Calculated properties

harmonic transition-state theory on rev-vdW-DF2 gives CH₃CHCH₂(a) → CH₃CHCH(a) + H(a) on the Mo(111) facet (remark: this method missed its lab check on barriers) a log10 of the rate constant of the forward reaction in s⁻¹ at 200 °C of 7.6, a log10 of the rate constant of the forward reaction in s⁻¹ at 300 °C of 8.6, a log10 of the rate constant of the forward reaction in s⁻¹ at 400 °C of 9.3, a log10 of the backward rate constant in site⁻¹ s⁻¹ at 300 °C and unit coverages of 6.2 and a log10 of the fraction of gas-phase collisions with the surface that lead to reaction at 300 °C of 0.0.
PBEsol ΔSCF on HSE06 geometries predicts that a Si atom (bonded to 3 O at 1.62 to 1.64 Å and 1 Si at 2.45 Å; 1.3 Å from the defect's centre; 6.1 Å into the amorphous SiO2 from the interface) at an O vacancy (charge 0; 5.6 Å into the amorphous SiO2 from the interface) in a stack of SiO₂ on (111) silicon (remark: atoms' shifts narrowly missed their lab check; one small model of the interface; the frozen core made Si's shifts 12% too large in test molecules) has a defect-induced shift in the Si 2p binding energy of the same atom of -0.68 eV, a Si 2p ΔBE, initial-state part (with defect minus without, same atom) of -0.21 eV and a Si 2p chemical shift due to final-state effects, relative to the same atom in the defect-free system of -0.47 eV.
HSE06-D3(BJ)//r2SCAN+rVV10 gives the reaction Si-H* + HfCl4 → Si-HfCl3* + HCl (ligand exchange on a hydrogen-ended surface) on Si(110), with one H on each top Si atom (1.25 nm² cell) (remark: not checked against measurements) an adsorption energy prior to reaction, negative for binding of -0.53 eV, a reaction energy with both reactants and products at infinite separation of 1.30 eV, an energy of the adsorbed products relative to the separated reactants, before desorption of 1.08 eV and a desorption energy of the gaseous product of 0.22 eV.
HSE gives substitutional B (B_Ge) in diamond-cubic germanium (at the measured lattice, charge -1, Td symmetry, local vibrational mode: the only one, 3-fold degenerate) a harmonic vibrational frequency (64-site supercell, single k-point) of 561 cm-1.
r2SCAN+rVV10 gives a surface O atom (bonded to 3 Zn, and to Hf of the adsorbate; level with the adsorbate-free surface's top heavy atom) beside the adsorbed product of the step Hf(NEtMe)4 → Hf(NEtMe)3* + NEtMe* on bare wurtzite ZnO(10-10) (coverage 0.75 per nm²) (remark: the product may have lower forms) an O-Zn bond length (min) of 1.95 angstrom, a maximum bond distance r_max(O–Zn) of 2.03 angstrom and an O–Hf bond length to the adsorbate of 2.12 angstrom.
r²SCAN gives In on Si's site at the stacking fault on (0001) in TaSi2 (P6222) (with a shift of 1/6[2-1-10]) (remark: not checked against measurements) a segregation energy at the site closest to the fault plane (negative = bound) of -0.082 eV, a segregation energy at the lowest-energy site near the fault (negative = bound) of -0.163 eV and a change in fault energy per 1% of sites, estimated for a dilute random solid solution of 5.3 mJ/m².
r²SCAN gives an O atom (bonded to 4 Zn; to 3 Zn without the defect; 2.76 Å from the defect) at an O vacancy holding two H (charge +2; as one H on metal and a hydroxyl; the missing O was bonded to 4 Zn; nearest metals Zn at 2.0 Å, Zn at 2.3 Å, Zn at 2.3 Å, Zn at 2.3 Å and Zn at 3.5 Å) in a-InGaZnO (In:Ga:Zn = 1:1:4) (remark: not checked against measurements; a learned potential made the glass; without the cell's charged background, about 0.2 eV higher per unit of positive charge; with the core hole its sign may differ) an initial-state O 1s binding energy relative to the average for oxygen in the defect-free film of 0.50 eV and an O 1s binding energy shift without final-state effects, relative to the same atom in the absence of the defect of 1.02 eV.
r2SCAN ΔSCF on r2SCAN+rVV10 geometries gives a surface O atom (bonded to H and 2 Al, and to Hf of the adsorbate; 0.1 Å above the adsorbate-free surface's top heavy atom) beside the adsorbed product of the step O-H* + O-HfCl3* → (O)2HfCl2* + HCl (earlier: HfCl4 binds at O-H and loses Cl as HCl) on hydroxylated α-Al₂O₃(0001) surface with 15.3 bridging OH groups per nm² (at a coverage of 0.73/nm²) (remark: its lab check passed, but had no case like this; the product may have lower forms) an O 1s core ionization energy (relative to the vacuum level of the surface with no adsorbate, calibrated using one experimental peak) of 536.31 eV, an oxygen 1s core-electron binding energy shift (ΔCEBE) from the same level in the substrate of 2.07 eV, an initial-state contribution to the O 1s core-level shift relative to the substrate peak of 1.65 eV and an O 1s core-level shift from the substrate line (final-state part only) of 0.42 eV.
HSE06 on r2SCAN geometries predicts that an O atom (bonded to 3 Ga; 2.81 Å from the defect) at interstitial H (charge -1; as H on metal; nearest metals Ga at 1.6 Å, Ga at 2.4 Å, Ga at 2.6 Å, Ga at 2.9 Å and Ga at 2.9 Å) in Ga₂O₃ in the amorphous state (remark: such values missed their lab check; a learned potential made the glass; the structure isn't a minimum in HSE06; usually not the lowest form at this charge) has a ¹⁷O quadrupole coupling constant (C_Q) of 6.14 MHz.
r2SCAN on HSE06 geometries predicts that the H-La pair (Hᵢ–La_Hf) in monoclinic hafnium oxide (P2₁/c) (charge +1, spin 1/2, about C1 symmetry, nucleus: O with 1 O at 2.09 Å and 4 Hf at 2.20 to 2.47 Å, 2.09 Å from the atom with the most spin) (remark: in a test radical the isotropic part was over 25% off the all-electron value) has an isotropic hyperfine parameter a for ¹⁷O of -93.6 MHz and an anisotropic part b of the ¹⁷O hyperfine interaction (A∥ = a_iso + 2b) of -69.6 MHz.
r²SCAN predicts that monoclinic (P21/c) Hf₀.₅Zr₀.₅O₂ with La on 6.25% and Ga on 6.25% of cation sites and compensating vacancies on 3.12% of O sites (fully relaxed, single Hf₁₄Zr₁₄La₂Ga₂O₆₂ SQS) has a one third of the trace of the static dielectric tensor at fixed strain of 21.5, a minimum principal value of the static relative permittivity tensor at fixed strain of 17.9, a middle eigenvalue of the static dielectric tensor at fixed strain of 22.1 and a highest principal static relative permittivity at constant strain of 24.4.
HSE06 (partly with r2SCAN force constants) + T-matrix and Boltzmann transport predicts that Mg at the In position (Mg_In) in zinc-blende indium arsenide (q = -1, defect density 1×10²⁰ cm⁻³, without phonon-carrier scattering) (remark: the same calculation in r2SCAN missed its lab check on dopants that give free carriers; the defect's scattering is probably a little low; the change in the bonds probably reaches beyond the atoms calculated) has an average inverse relaxation time for phonon-defect scattering at 0.5 THz of 0.057 ns⁻¹, an average inverse relaxation time for phonon-defect scattering at 1 THz of 1.3 ns⁻¹, an average inverse relaxation time for phonon-defect scattering at 1.5 THz of 14 ns⁻¹ and an average inverse relaxation time for phonon-defect scattering at 2 THz of 46 ns⁻¹.
HSE06 on r2SCAN geometries predicts that an O atom (bonded to 2 In and 1 Ga; 3.19 Å from the defect) at an O vacancy (charge +2; the missing O was bonded to 1 In, 1 Ga and 2 Zn; nearest metals Zn at 2.4 Å, In at 2.5 Å, Zn at 2.7 Å, Zn at 2.9 Å and Ga at 3.0 Å) in a-InGaZnO (In:Ga:Zn = 1:1:2) (remark: such values missed their lab check; a learned potential made the glass; includes a lasting rearrangement of the glass) has a ¹⁷O quadrupole coupling constant (C_Q) of 4.73 MHz.
r2SCAN on HSE06 geometries predicts that the O-Si pair (Oᵢ–Si_In) in bixbyite indium oxide (Ia-3) (charge 0, spin 1/2, on the In site with 6 O at a mean 2.19 Å, about C1 symmetry, nucleus: In with 6 O at 2.07 to 2.28 Å, 2.07 Å from the atom with the most spin) (remark: this charge is never the stable one) has a NQCC of ¹¹⁵In of 154 MHz and a Voronoi spin population of the atom of -0.005 electrons.
r²SCAN predicts that interstitial F in a stack of amorphous Al₂O₃ between W(110) electrodes with 6.2 more O per nm² (1.8 Å from the outermost electrode layer at interface 1, areal density 8.8×10¹³ cm⁻²) (remark: one site in one model; not checked against measurements) has a ΔEf at the gate-electrode Fermi level, F₂ molecules as reference of -4.26 eV.
transition-state theory on r2SCAN+rVV10 gives the reaction N-H* + Hf(NMe2)4 → N-Hf(NMe2)3* + HNMe2 (Hf(NMe2)4 = tetrakis(dimethylamido)hafnium) at a full inhibitor layer of butanal (bound by butanal → C4H8O*; 0.9 per nm²) on amorphous Si₃N₄, surface groups: 4.3 NH₂/nm² + 4.3 NH/nm² (10 Pa gas pressure, 1.16 nm² cell) (remark: not checked against measurements; its edge-sharing tetrahedra may be unusually reactive; one patch of a glass that a learned potential made; the slab has a lower form; with estimated vibrations) an activation energy of the reaction from the adsorbed state, from the local Arrhenius slope at 250 °C of 0.26 eV, a log10 of the forward prefactor in s⁻¹ at 250 °C, with the adsorbed state as the initial state of 13.1, a common logarithm of the forward reaction rate coefficient (per second, from the adsorbed state) at 250 °C of 10.6, a log kb (base 10, backward reaction, s⁻¹) at 250 °C of 12.2 and a log10 of the reaction probability at 250 °C of -2.8.
PBE0-D3(BJ) predicts that gaseous ScCp2Br has a dipole moment of 3.79 D, an energy of the highest occupied molecular orbital of -6.45 eV, a calculated H-L gap of 4.62 eV, a ZPE of 446.0 kJ/mol, a standard entropy S° at 298 K of 453 J/(mol K) and a harmonic wavenumber of the strongest infrared band of 815 cm-1.
LAK on r2SCAN geometries gives an H atom (of a hydroxyl; nearest O at 0.979 and 1.89 Å; its O has Zn at 2.02 Å (which has 5 O), Zn at 2.08 Å (4 O), In at 2.39 Å (6 O)) at interstitial H (charge +1; as a hydroxyl; nearest metals Zn at 2.4 Å, Zn at 2.5 Å, Zn at 2.5 Å, In at 2.7 Å and Ga at 2.9 Å) in amorphous InGaZnO4 (remark: such values missed their lab check, which had only other elements; a learned potential made the glass) a C_Q(²H) of 0.250 MHz and a quadrupolar asymmetry of 0.04.
HSE predicts that the vacancy-B pair (V_O–B_Si) in alpha-quartz silica (lowest-energy configuration for each charge state) (remark: the pair may not be bound; not checked against measurements) has a lowest principal elastic dipole moment at charge -1 and EF = Ev (positive sign: defect expands the lattice) of -13.4 eV, an elastic dipole P_mid (intermediate eigenvalue, positive for outward expansion of the crystal), charge -1, EF = VBM of -3.4 eV and a most positive principal value of the elastic dipole tensor for charge state -1, Fermi level pinned at the VBM (positive for an expansive defect) of 0.6 eV.
r²SCAN gives polar orthorhombic HfO₂ (space group 29) with cation-site Ca at 6.25% and compensating O vacancies on 3.12% of the O sublattice ((001) thin film under 0% biaxial strain, one quasirandom Hf₃₀Ca₂O₆₂ supercell) (remark: not checked against measurements) a calculated Eg (counting any defect levels) of 4.09 eV.
r²SCAN predicts that Bi-doped SiGe (F-43m, 6.25% of Si sites substituted, 1.5×10²¹ cm⁻³) (ordered alloy supercell, periodic charge-neutral doping, pristine r2SCAN lattice constants, SOC not included) (remark: not checked against measurements) has a calculated host bandgap before doping of 0.774 eV.
LAK on r2SCAN geometries gives GaAs:C (F-43m, N_C = 8.1×10²⁰ cm⁻³, 3.7% of As sites) (neutral dopants on a regular lattice, r2SCAN cell of the dopant-free crystal, SOC off) (remark: not checked against measurements) a rigid-band EV − EF of the undoped host at the same hole density of 0.247 eV and a Fermi-level DOS of the undoped crystal in the rigid-band approximation (RBA) at the same hole density p of 5.2e+21 per eV per cm³.
CCSD(T)//ωB97X-D3(BJ) predicts that the vapor-phase conversion of Pt(CH₂CHCH₂)₂ and Al(CH₃)₃ into Pt(CH₂CHCH₂)(CH₃) and Al(CH₂CHCH₂)(CH₃)₂ by exchange of ligands (remark: not checked against measurements) has a ΔH of reaction at 298 K of 121.7 kJ/mol.
LAK on r2SCAN geometries gives an O atom (bonded to 1 In, 1 Ga and 1 Zn; 3.28 Å from the defect) at an O vacancy holding one H (charge -1; as H on metal; the missing O was bonded to 1 In, 2 Ga and 1 Zn; nearest metals Zn at 1.5 Å, Ga at 1.8 Å, Ga at 2.1 Å, Zn at 2.6 Å and In at 3.6 Å) in a-InGaZnO (In:Ga:Zn = 2:3:1) (remark: such values missed their lab check; a learned potential made the glass; metals trap two of the electrons, and in HSE06 such forms are almost never as stable as charge +1) a ¹⁷O quadrupole coupling constant (C_Q) of 5.24 MHz.
r2SCAN with semicore states gives an O atom (bonded to 2 In and 2 Zn at 1.95 to 2.26 Å) in a-InGaZnO (In:Ga:Zn = 3:2:1) (defect-free, melt-quenched sample 1) (remark: such values missed their lab check; a learned potential made the glass; the sign means little, as η is near 1) a ¹⁷O quadrupole coupling constant (C_Q) of -1.01 MHz.
rev-vdW-DF2 gives SiMe3(NHSiMe3) adsorbed on bare Ru(0001) (coverage 0.99 per nm², reacted: split into Si2C5H16N (on Ru) and CH3 (on Ru), 1 Si-C bond opened) (remark: the same calculation in r2SCAN+rVV10 missed its lab check; other products may be lower) a reactive adsorption energy from the gas (negative if exothermic) of -1.57 eV.
rev-vdW-DF2 on r2SCAN+rVV10 geometries predicts that one Li atom on free-standing monolayer GaS with one S vacancy in the upper face (remark: not checked against measurements) has an out-of-plane diffusion barrier across the sheet from the top side, from the landing site of 1.38 eV and a permeation barrier through the sheet from the lower side, relative to the adsorption site where the atom lands of 1.58 eV.
r2SCAN+rVV10 gives atomic N adsorbed on 4H-SiC(0001), with one OH on each top Si atom (surface coverage 1.02 /nm²) (remark: an idealized termination; at best metastable, as a reacted form is lower in r2SCAN+rVV10) a substrate deformation energy E_def,sub of 0.00 eV, a ΔE_int of the deformed adsorbate and slab of -0.08 eV, a nonlocal dispersion contribution to the adsorption energy of -0.05 eV and an adsorption ΔZPE of 0.01 eV.
r²SCAN gives Cl-for-Ni substitution at the (101) twin interface in MnP-type NiSi (substitutional at the most open Ni site, one solute per 1.01 nm²) (remark: not checked against measurements; the solute relaxes over 1 Å off that site) a solute segregation energy, referenced to a substitutional site in bulk NiSi (negative values favour segregation) of -2.90 eV.
HSE06 on r2SCAN geometries predicts that an O atom (bonded to 3 In and 1 Zn; 3.19 Å from the defect) at interstitial H (charge -1; as H on metal; nearest metals Zn at 1.7 Å, Zn at 1.8 Å, In at 2.4 Å, In at 3.2 Å and Ga at 3.2 Å) in a-InGaZnO (In:Ga:Zn = 4:2:3) (remark: such values missed their lab check; a learned potential made the glass; usually not the lowest form at this charge; includes a lasting rearrangement of the glass) has a ¹⁷O quadrupole coupling constant (C_Q) of 2.70 MHz.
CCSD(T)//PBE0-D3(BJ) predicts that the gas-phase reaction Nb(vinyl)Cl4 → NbCl4 + vinyl (remark: not checked against measurements) has an enthalpy of bond dissociation at 298 K of 200.9 kJ/mol.
transition-state theory on rev-vdW-DF2//r2SCAN+rVV10 predicts that the reaction Hf(NMe2)4 → C8H23HfN4* + H* (by C-H scission; Hf(NMe2)4 = tetrakis(dimethylamido)hafnium) at a full inhibitor layer of 1,3-dimethylimidazol-2-ylidene (bound by IMe → C5H7N2* + ½ H2; 3.4 per nm²), less one molecule per cell, on Cu (111), bare (10 Pa gas pressure, 1.48 nm² cell) (remark: not checked against measurements; a product has no bond to the surface, and might desorb; assumes that the H is carried off; from a constrained structure, not a true saddle; its electronic state is in doubt; the inhibitors move aside, over an unknown barrier; with estimated vibrations) has a lg(r_net / s⁻¹) per site, competing pathways excluded, T = 150 °C of -15.9, a lg(r_net / s⁻¹) per site, competing pathways excluded, T = 250 °C of -13.9 and a lg(r_net / s⁻¹) per site, competing pathways excluded, T = 350 °C of -12.5.